DFT results

r²SCAN+rVV10 predicts that CF4 adsorbed at the hydroxylated (001) surface of anatase TiO2, with a terminal OH density of 4.7 nm⁻² (undissociated, 0.78 molecules/nm²) (remark: the real surface's reconstruction is left out) has a closest-contact distance between adsorbate F and surface Ti atoms not bonded to each other of 3.31 Å and a largest-magnitude change in C-F bond length on adsorption (signed) of 0.008 Å.

harmonic transition-state theory on rev-vdW-DF2 gives the fragmentation of surface-bound Mo(NH)(CO)2 into surface-bound Mo(NH)(CO) and CO on the (001) face of beta-Mo2N terminated by molybdenum and nitrogen (remark: this method missed its lab check on barriers) a log10 of the rate constant of the forward reaction in s⁻¹ at 200 °C of 7.6, a log10 of the rate constant of the forward reaction in s⁻¹ at 300 °C of 8.4, a log10 of the rate constant of the forward reaction in s⁻¹ at 400 °C of 9.0 and a log10 of the site-normalized backward rate constant in s⁻¹ at unit coverages, 300 °C of 8.1.

rev-vdW-DF2 gives the reaction Al(N(CH3)2)2* → Al(N(CH3)2)* + N(CH3)2* on Al/Co-terminated CoAl(110) (remark: this method missed its lab check) a transition-state energy relative to the adsorbed reactant of 0.61 eV.

detailed balance with unit sticking on rev-vdW-DF2 predicts that SiF3CH3 on the silicon-terminated PtSi(011) surface, Miller index referred to axes b < a < c (remark: this method missed its lab check on binding energies) has a lg(k_des/s⁻¹) at T = 200 °C of 12.9, a lg(k_des/s⁻¹) at T = 300 °C of 13.2 and a lg(k_des/s⁻¹) at T = 400 °C of 13.4.

HSE06 on r²SCAN geometries gives an O atom (bonded to 1 Ga and 2 Zn at 1.80 to 1.94 Å) (the higher in coupling of 2 such) in non-crystalline In–Ga–Zn oxide with [In]:[Ga]:[Zn] = 1:3:2 (defect-free, melt-quenched sample 4) (remark: such values missed their lab check; a learned potential made the glass) an electric quadrupole coupling constant C_Q of the O-17 nucleus of 5.66 MHz.

transition-state theory with Eckart tunneling on ωB97M-V//ωB97X-D3(BJ) gives the homogeneous gas reaction in which Ir(CH2CHCH2)(CO)3 and BH3 swap ligands to yield IrH(CO)3 and BH2CH2CHCH2 (remark: not checked against measurements; a lower saddle may exist) a decadic logarithm of the reaction rate constant in cm³ per molecule per second at 100 °C in the high-pressure limit of -17.8, a decadic logarithm of the reaction rate constant in cm³ per molecule per second at 200 °C in the high-pressure limit of -16.6, a decadic logarithm of the reaction rate constant in cm³ per molecule per second at 300 °C in the high-pressure limit of -15.7 and a decadic logarithm of the reaction rate constant in cm³ per molecule per second at 400 °C in the high-pressure limit of -15.1.

DLPNO-CCSD(T)/CBS//B3LYP-D4 plus ωB97M-V/SMD solvation predicts that the wet-etch step in which aqueous HF2⁻ cleaves the SiC or SiCO model cluster Si(OH)F2-CH2SiH3 at the Si-C bond (3 additional explicit water molecules, 1 M etchant, associative mechanism) (remark: this method missed its lab check) has a G_rel of the reactant complex (RC) at 25 °C, with the infinitely separated reactants set to zero of 18.8 kJ mol⁻¹, a Gibbs energy of the first transition state relative to the separated reactants (Si-F forms and Si-O forms, 25 °C) of 90.2 kJ/mol, a relative free energy ΔG of the adduct IM1 at 25 °C (separated reactants taken as zero) of 47.1 kJ mol⁻¹, a Gibbs free energy of TS2 (Si–O bond cleavage with H transfer) relative to the separated reactants at 25 °C of 87.7 kJ mol⁻¹, a Gibbs free energy of the second intermediate (adduct) relative to the separated reactants at 25 °C of 23.6 kJ mol⁻¹ and a TS3 free energy referenced to the free reactants (Si-F bond making, 25 °C) of 64.3 kJ mol⁻¹.

rev-vdW-DF2//r²SCAN+rVV10 predicts that the etch step (*Ge)3GeF + HCl(g) → (*Ge)2GeClF + *GeH (HCl breaking the Ge-Ge back bond) on slab of Ge(111) whose top-layer atoms are each capped with one H (computational cell spanning 1.25 nm² in the surface plane) (remark: r2SCAN+rVV10 missed its lab check on barriers) has an activation barrier relative to the adsorbed reactants of 1.73 eV, a TS energy relative to isolated reactants of 1.42 eV and a backward barrier of 1.21 eV.

HSE06 gives an O atom (bonded to 2 Ga at 1.85 to 1.89 Å and 1 Zn at 2.07 Å; 1.0 Å into the amorphous InGa3Zn2O8 from the interface) in a stack of amorphous Al2O3/amorphous InGa3Zn2O8 heterostructure (remark: one small model of the interface) an O IAO charge (ground state) of -0.92 e.

r²SCAN+rVV10 gives the reaction N-H* + Mo(NtBu)2(NMe2)2 → N-Mo(NtBu)2(NMe2)* + HNMe2 (Mo(NtBu)2(NMe2)2 = bis(tert-butylimido)bis(dimethylamido)molybdenum) on AlN(0001) with θ(NH2) = 0.75 and θ(NH3) = 0.25 per top-layer Al atom (cell footprint 1.00 nm²) (remark: the polar slab has an unscreened field) a d_Mo-N (new bond, product state) of 2.00 Å.

r²SCAN on r²SCAN+rVV10 geometries gives a surface Si atom (bonded to 3 O, and to F of the adsorbate; 1.2 Å below the adsorbate-free surface's top heavy atom; one of 2 alike) beside reacted NF3 (split into FNO (with O from the slab, with no bond to the surface) and 2 × F (on Si)) on amorphous SiO2 with a surface OH density of 4.1 nm⁻² (adsorbate coverage of 0.69 per nm²) (remark: one small patch, and a learned potential made the glass; the surface is metastable, as it has a lower form; other products may be lower) a ground-state q_Bader(Si) of 3.25 e, a Bader charge of Si with the core hole (hole charge included) of 3.55 e and a highest minus lowest initial-state Si 2p3/2 core-level shift (CLS) among like atoms of 0.20 eV.

detailed balance with unit sticking on rev-vdW-DF2 gives SiCl3OC(CH3)(CHC(CH3)(O))/CoSi2(110) (Co/Si termination) (remark: this method missed its lab check on binding energies; a lower, chelated state may have been missed) a lg(k_des/s⁻¹) at T = 200 °C of 0.8, a lg(k_des/s⁻¹) at T = 300 °C of 4.1 and a lg(k_des/s⁻¹) at T = 400 °C of 6.4.

transition-state theory on rev-vdW-DF2//r²SCAN+rVV10 predicts that the reaction Ru(tmm)(CO)3 → Ru(tmm)(CO)2* + CO* (Ru(tmm)(CO)3 = tricarbonyl(trimethylenemethane)ruthenium) at a full inhibitor layer of 3-hexyne (bound by hexyne → C6H9* + H*; 2.6 per nm²) on clean C54-TiSi2(001) surface (1.57 nm² periodic slab, gas held at 10 Pa) (remark: not checked against measurements; an unconfirmed saddle; the product can fall back, so it assumes a further step that takes 1 s; the slab has a lower form; with estimated vibrations) has a log₁₀ of the net reaction rate per surface site (s⁻¹) at 150 °C, side reactions ignored of -18.9, a log₁₀ of the net reaction rate per surface site (s⁻¹) at 250 °C, side reactions ignored of -18.2 and a log₁₀ of the net reaction rate per surface site (s⁻¹) at 350 °C, side reactions ignored of -17.7.

scalar-relativistic Hartree-Fock predicts that an isolated pair of neutral Br and Nb atoms (lowest electronic state found, relative to the separate atoms) (remark: not checked against measurements) has an E_int at R = 1.3 Å of 56.16 eV, an E_int at R = 1.4 Å of 37.21 eV, an E_int at R = 1.5 Å of 24.41 eV, an E_int at R = 1.6 Å of 15.64 eV, an E_int at R = 1.8 Å of 5.235 eV and an E_int at R = 2 Å of 0.271 eV.

B3LYP-D4/C-PCM with no outer waters predicts that the aqueous species Fe(NH2OH)2(H2O)4³⁺ (octahedral, sextet, ligand bound by 2 O on N, protonated at amine N ×2; ligand, in any protonation state: hydroxylamine) has a shortest bond length from Fe to the ligand's O on N of 1.924 Å, a longest bond length from Fe to the ligand's O on N of 1.940 Å, a distance from Fe to the nearest coordinated water oxygen of 2.083 Å and a max. iron–water bond length r(Fe–Ow) of 2.138 Å.

optB88-vdW//rev-vdW-DF2 gives the reaction CH3CH2OH* + Br* → CH3CH2O* + HBr* on W(110) (remark: not checked against measurements) a ΔrE for separately adsorbed species of 0.94 eV.

r²SCAN ΔSCF gives an In atom (neighbours O at 2.04, 2.15, 2.16 and 2.29 Å; H at 1.85 Å; nearest metal In at 3.22 Å; 1.85 Å from the defect) at an O vacancy holding one H (charge +1; as H on metal; the missing O was bonded to 2 In, 1 Ga and 1 Zn; nearest metals In at 2.0 Å, In at 2.2 Å, Ga at 2.3 Å, Zn at 2.9 Å and Ga at 3.3 Å) in amorphous In-Ga-Zn oxide (In:Ga:Zn = 3:1:2) (remark: not checked against measurements; a learned potential made the glass; without the cell's charged background, about 0.2 eV higher per unit of positive charge) an In 3d XPS binding energy shift vs. the mean over In atoms in the defect-free film of 0.03 eV.

LAK predicts that Ga4NiLu [Cmcm] (r2SCAN-relaxed structure, a < c < b) has an areal ballistic conductance for transport normal to the (001) plane of 0.510 ×10¹⁵ S/m², an areal ballistic conductance for transport normal to the (100) plane of 0.581 ×10¹⁵ S/m², an areal ballistic conductance for transport normal to the (010) plane of 0.343 ×10¹⁵ S/m², an areal ballistic conductance for transport normal to the (110) plane of 0.567 ×10¹⁵ S/m², an areal ballistic conductance for transport normal to the (101) plane of 0.562 ×10¹⁵ S/m² and an areal ballistic conductance for transport normal to the (011) plane of 0.483 ×10¹⁵ S/m².

LAK ΔSCF on r²SCAN geometries gives an In atom (neighbours O at 2.08, 2.12, 2.18, 2.20, 2.23 and 2.37 Å; nearest metal Zn at 3.15 Å; 2.9 Å from the defect) at interstitial H (charge +1; as a hydroxyl; nearest metals In at 2.4 Å, In at 2.8 Å, In at 2.8 Å, In at 2.9 Å and Ga at 3.0 Å) in amorphous In-Ga-Zn oxide (In:Ga:Zn = 4:1:1) (remark: not checked against measurements; a learned potential made the glass; without the cell's charged background, about 0.2 eV higher per unit of positive charge) an In 3d XPS binding energy shift vs. the mean over In atoms in the defect-free film of -0.13 eV.

rev-vdW-DF2//r²SCAN+rVV10 predicts that the reaction Hf(OCH3)4* → Hf vacancy + Hf(OCH3)4(g) at a top Hf atom (originally bonded to 5 F and 1 O) on a-HfO2 surface, F surface density 6.7 nm⁻² (simulation cell with a 1.19 nm² cross-section parallel to the surface) (remark: not checked against measurements; one patch of a glass that a learned potential made; the surface is metastable, as it has a lower form) has a desorption energy of the volatile etch product of 4.57 eV.

HSE06 on r²SCAN geometries predicts that GaAs (F-43m) with Se on 3.7% of the As sites (8.1×10²⁰ cm⁻³) (periodic array of neutral dopants, at the undoped r2SCAN lattice, no spin-orbit coupling) (remark: this method missed its lab check; the sampled k-points may miss some valleys) has an increase in the optical gap ΔEg,opt (undoped host, equal electron density in jellium) of 0.783 eV, an electron effective mass from the plasma frequency (undoped host in jellium, same n) of 0.202 m_e and an unscreened plasma energy ħω_p of the undoped host at the same electron density in jellium of 2.36 eV.

r2SCAN gives an O atom (bonded to 2 Ga and 1 Zn; 3.68 Å from the defect) at interstitial H (charge -1; as H on metal; nearest metals Ga at 1.6 Å, In at 2.5 Å, Zn at 3.3 Å, Zn at 3.3 Å and In at 3.3 Å) in non-crystalline In–Ga–Zn oxide with [In]:[Ga]:[Zn] = 2:2:1 (remark: not checked against measurements; a learned potential made the glass; usually not the lowest form at this charge; without the cell's charged background, about 0.2 eV higher per unit of positive charge; with the core hole its sign may differ) an O 1s binding energy shift without final-state effects, relative to the O average in the defect-free film of -0.06 eV and an initial-state chemical shift of the O 1s XPS binding energy from the same atom's defect-free value of 0.04 eV.

HSE06 predicts that the (Al(Si) + V(N)) complex in sinoite (disilicon dinitride oxide) (charge +1, spin 1/2, about C1 symmetry, nucleus: Al with 1 O at 1.67 Å and 2 N at 1.78 Å, part of the defect, 3.67 Å from the atom with the most spin) (remark: this charge is never the stable one; not fully relaxed; the isotropic part lacks core polarization) has an isotropic ²⁷Al HFCC of -2.06 MHz and a b(²⁷Al) = (A∥ − A_iso)/2 of 0.45 MHz.

HSE06-D3(BJ)//r²SCAN+rVV10 predicts that the reaction Si-H* + Ti(NMe2)4 → Si-Ti(NMe2)3* + HNMe2 (ligand exchange on a hydrogen-ended surface) on 2×1-reconstructed Si(100) with each dimer atom terminated by one H (cell cross-section 1.18 nm² parallel to the surface) (remark: not checked against measurements; a lower path may exist) has an activation barrier relative to the adsorbed state of 0.58 eV, an ETS relative to separated reactants of -0.19 eV, an activation energy of the reverse reaction starting from the adsorbed products of 0.34 eV and a maximum uphill energy along the full pathway through desorption, from any state to any later one of 0.58 eV.